Computed values

Task: estimate the DFT-r2SCAN result for Ba3LaIn4 (P4/mmm).
Answer: logarithmic derivative of the magnetic moment with respect to volume 5.15 and hydrostatic bulk modulus 28.2 GPa

Task: estimate the r²SCAN+rVV10 result for Ba2RhAuAs2 (P-6m2).
Answer: logarithmic derivative of the magnetic moment with respect to volume 0.47 and hydrostatic bulk modulus 66.4 GPa